DFT results

rev-vdW-DF2 gives O2* → 2 O* over MeCp-covered Rh(211) at a MeCp density of 1.7 nm⁻² (slab area 1.78 × 10⁻¹⁴ cm² per cell) (remark: not checked against measurements; the layer rearranges into a lower form than its reference; it may split as it lands; the layer has a lower arrangement that the search missed) a reaction energy with each species adsorbed separately of -2.33 eV.